First-principles data

r2SCAN+D3(BJ) gives the (110) Zr5TaZn4 surface (space group P4/mmm) (9.4 Å slab) a surface energy σ of 2.1 J m⁻². PBEsol predicts that Al substituting for Zn in Mg5AgZn2 (space group Fmmm) (1 in 8) has an electronic density of states near the Fermi level (within about 0.4 eV) of 0.339 states/eV per atom. SOGGA gives Sc2Se (space group P63/mmc) a computed electronic band gap of 0.0 eV. PBEsol predicts that Tl2MnBr2Cl4 (space group I4/mmm) has a frequency of the highest optical mode at Γ in the computed cell of 344.8 cm^-1, a largest atomic spin magnetic moment of 2.817 μB, a MAE (positive for easy axis) of -0.059 meV/atom, a Ku of -0.370 MJ/m³, a mL (most magnetic element) of -0.005 μB and a ΔH_mix relative to Tl2MnBr6 (Fm-3m) and Tl2MnCl6 (Fm-3m) of 0.329 meV/atom. PBEsol predicts that YZnSbO (space group P4/nmm) (remark: without LO-TO splitting) has a highest-frequency Γ mode without LO–TO splitting of 459 cm^-1. HSE06 gives the (110) HfZr5Ru4 surface (space group P4/mmm) (4.6 Å slab) a computed electronic band gap of 0.0 eV. PBEsol predicts that Ag2SiTe3 (space group Cmc21) has an E_f of 0.0 eV atom⁻¹. r2SCAN+D3(BJ)-ATM gives ScAl3As4S16 (space group I-4) an ε∞ (isotropic average) of 5.232 and a mean long-wavelength refractive index of 2.287.